Simulation summary

compound; symmetry; theory; result
Li₂MnGeSe₄; I4̄2m, tetragonal; DFT-HSE06; net magnetic moment 0.6 μB per atom
Cu₂BiSbS₂Cl₄; Amm2, orthorhombic; PET-MAD-S 1.6+D3(BJ) (machine-learned potential); formation energy -0.7 eV per atom